Calculated properties

Formula  Symmetry  System  Theory  Remark  Result
bare Mo(110)  -  reaction Hf(NMe2)4 → C8H23HfN4* + H* (by C-H scission; Hf(NMe2)4 = tetrakis(dimethylamido)hafnium) at a full inhibitor layer of butylphosphonic acid (bound by BuPO3H2 → PC4H10O3* + ½ H2; 5.9 per nm²), 1.54 nm² cell  optB88-vdW//r2SCAN+rVV10  not checked against measurements; a surface atom is drawn up, over an unknown barrier; from a constrained structure, not a true saddle; its electronic state is in doubt; the inhibitors move aside, over an unknown barrier  transition-state energy (relative to the separated reactants) 9.20 eV; activation barrier (from the adsorbed state) 9.94 eV; shift of the transition-state energy by the inhibitor (inhibited less uninhibited surface, each at its best site) 11.97 eV
RuAl  Pm-3m  Mn migration by the vacancy mechanism, on Al's site, paired with a vacancy of Al, rich limits set by the pure elements or spontaneous vacancies, ignoring other compounds  RPBE on r2SCAN geometries  the same calculation in r2SCAN missed its lab check; the vacancy wasn't relaxed in its final electronic state; diffusion in real samples may be far faster  activation energy of diffusion with equilibrium vacancies (Ru-rich) 6.03 eV; activation energy of diffusion with equilibrium vacancies (Al-rich) 7.30 eV
Σ27 (115)[1-10] symmetric tilt grain boundary in rock-salt TaC  -  -  DFT (PBEsol)  not checked against measurements  work of separation 3.02 J/m²
methylated a-SiO2 slab modeling SiOCH, bearing 2.8 Si-CH3 groups and 1.4 OH groups per nm²  -  reaction O-H* + Ru(tmm)(CO)3 → O-Ru(CO)3(tmm·H)* (Ru(tmm)(CO)3 = tricarbonyl(trimethylenemethane)ruthenium) at a full inhibitor layer of butanoic acid (bound by nPrCOOH + OH* → C4H7O2* + H2O; 0.7 per nm²), 1.45 nm² cell, gas at 10 Pa  transition-state theory on HSE06-D3(BJ)//r2SCAN+rVV10  not checked against measurements; one patch of a glass that a learned potential made; the slab may have a lower form; with estimated vibrations  log10 of the rate constant of the reaction from the adsorbed state in s⁻¹ (250 °C) -13.3
gaseous Si(NMe2)(OH)  -  name: (dimethylamido)(hydroxo)silicon  ωB97X-D3(BJ)  -  zero-point energy 2.671 eV
F diffusion along the bcc W Σ3[1-10](112) STGB  -  -  RPBE  the same calculation in r2SCAN missed its lab check  energy of the substitutional F above the most stable state of F there 0.00 eV; energy of the interstitial F above the most stable state of F there 0.48 eV
diamond cubic Si  Fd-3m  F interstitial defect, in its lowest form at each charge  DD-r2SCAN  -  relaxation volume (charge -1, Fermi level at the valence band top) 5.7 Å³; relaxation volume (charge -1, Fermi level at the conduction band bottom) 8.4 Å³; slope of the formation energy with tensile biaxial strain in the (001) plane (charge -1, Fermi level at the valence band top) -44 meV/%; slope of the formation energy with tensile strain under uniaxial stress along [110] (charge -1, Fermi level at the valence band top) -21 meV/%
NiSi  Pnma  V_Ni–H complex, H next to 1 Ni and 1 Si  r2SCAN meta-GGA  -  vibrational energy ħω of H in the fixed host (lowest of three modes) 60 meV; vibrational energy ħω of H in the fixed host (middle of three modes) 103 meV; vibrational energy ħω of H in the fixed host (highest of three modes) 196 meV
amorphous indium gallium oxide with an atomic In:Ga ratio of 3:1  -  In atom (bonded to 6 O; 3.86 Å from the defect) at an O vacancy holding two H (charge 0; as two H on metals; the missing O was bonded to 3 In; nearest metals In at 1.9 Å, In at 2.1 Å, In at 2.1 Å, In at 3.7 Å and In at 3.7 Å)  HSE06 on r2SCAN geometries  such values missed their lab check, which had only other elements; a learned potential made the glass  quadrupole coupling C_Q of ¹¹⁵In -169 MHz
gas-phase reaction HfI4 + cyclo[CH2SiH2CH2SiH2] → Hf(CH2SiH2CH2SiH2I)I3  -  second reactant: a molecular model of a carbosilane ring of two Si; surface modeled: a low-k organosilicate  transition-state theory with Eckart tunneling on PBE0-D3(BJ)//ωB97X-D3(BJ)  not checked against measurements; another of the model's groups binds in the highest saddle, which may lie too low  log10 of the rate constant in cm³ molecule⁻¹ s⁻¹ (100 °C, high-pressure limit) -26.4; log10 of the rate constant in cm³ molecule⁻¹ s⁻¹ (200 °C, high-pressure limit) -24.1; log10 of the rate constant in cm³ molecule⁻¹ s⁻¹ (300 °C, high-pressure limit) -22.5; log10 of the rate constant in cm³ molecule⁻¹ s⁻¹ (400 °C, high-pressure limit) -21.4
Al + Cl system (two neutral atoms in free space)  -  lowest electronic state found, spin-unrestricted  scalar-relativistic PBE0  unlike r2SCAN's  net number of unpaired spins (0.6 Å apart) 0.00
cleavage of the Si–H bond in the SiH2(SiH3)–H cluster model of silicon by F⁻ in aqueous solution  -  3 further explicit waters, etchant at 1 mol/L, associative path  DLPNO-CCSD(T)/CBS//B3LYP-D4 plus ωB97M-V/SMD solvation  this method missed its lab check  Gibbs energy barrier at 25 °C (largest rise from the reactants or any minimum reached first) 122.9 kJ/mol; log10 of the Eyring rate per bond in s⁻¹ (25 °C, 1 mol/L of etchant) -8.7